We ran DFT (r2SCAN) on MoSe (space group C2/m, monoclinic) and found that its net spin moment is 0.00 Bohr magnetons per atom.
When Fe2O(PO4) (space group I41md, tetragonal) is calculated with r²SCAN+U, the D_calc is 4.11 g/cm^3 and the decomposition energy ΔEd (compound minus competing phases) is 3 meV/atom. Measurements on Fe2O(PO4) (Pnma) find a density of 4.18 g/cm³ (single crystal, direct density measurement).